First-principles data

## 3C-SiC (F-43m), Al on Si's site next to N on C's site
HSE results
remark: shallow levels aren't counted
energetically favoured charge state throughout the gap: 0 e

## wurtzite GaN, substitutional O on the N site (O_N)
HSE results
remark: shallow levels aren't counted
energetically favoured charge state throughout the gap: 1 e

## diamond cubic Si (Fd-3m), N–Se defect pair (N_i–Se_Si)
HSE results
remark: shallow levels aren't counted
energetically favoured charge state throughout the gap: 1 e

## sphalerite-type CdTe, substitutional Ga on the Cd site (Ga_Cd)
HSE results
remark: shallow levels aren't counted
energetically favoured charge state throughout the gap: 1 e